First-principles data

[r2SCAN] 4H-SiC [P63mc], Cr on Si's site, 4H polytype, hexagonal (h) Si site, neutral, 2 unpaired electrons: Cr off-centering distance d_off = 0.01 Å
[r2SCAN] ZnInGaO4 [R3m, no. 160], chromium replacing gallium, ordered configuration, +1 charge state, 2 unpaired spins: Cr off-centering distance d_off = 0.02 Å